First-principles data

We ran PBEsol+DMFT on Al incorporated on the Ni sublattice (site 1 of 4) in Ni₂PtFe₂ (space group No. 99) (with 12.5% aluminum) and found that its largest lasting moment of a d shell in the paramagnet is 2.331 μB and its largest instantaneous moment of a d shell is 2.638 μB.

When a SnNi₃Pt₄(100) slab (space group No. 139) (slab thickness = 3.9 Å) is calculated with PBEsol+DMFT, the largest lasting moment of a d shell in the paramagnet is 0.751 μB, the largest instantaneous moment of a d shell is 1.066 μB and the mass enhancement of the quasiparticles is 2.687.

When a Co₄Ir(101) slab (space group No. 87) (slab thickness = 8.9 Å) is calculated with PBEsol+DMFT, the largest lasting moment of a d shell in the paramagnet is 1.330 μB, the largest instantaneous moment of a d shell is 1.807 μB and the mass enhancement of the quasiparticles is 2.635.

We ran PBEsol+DMFT on ZrMn6AlInSn4 (space group P-6m2) and found that its largest lasting moment of a d shell in the paramagnet is 3.044 μB and its largest instantaneous moment of a d shell is 3.333 μB.

When a quaternary Heusler SnCoRhMn(110) slab (space group No. 216) (slab thickness = 8.6 Å) is calculated with PBEsol+DMFT, the largest lasting moment of a d shell in the paramagnet is 3.918 μB and the largest instantaneous moment of a d shell is 4.013 μB.

When Al₄Cu₂Co (space group No. 166) is calculated with PBEsol+DMFT, the largest lasting moment of a d shell in the paramagnet is 0.364 μB and the largest instantaneous moment of a d shell is 1.396 μB.

We ran PBEsol+DMFT on MnAu4Ag (space group P4/mmm) (remark: not the ground state) and found that its largest lasting moment of a d shell in the paramagnet is 3.939 μB and its largest instantaneous moment of a d shell is 4.019 μB.

When a RhCaP(001) slab (space group No. 198) (slab thickness = 6.1 Å) is calculated with PBEsol+DMFT, the largest lasting moment of a d shell in the paramagnet is 0.072 μB, the largest instantaneous moment of a d shell is 1.131 μB and the mass enhancement of the quasiparticles is 1.056.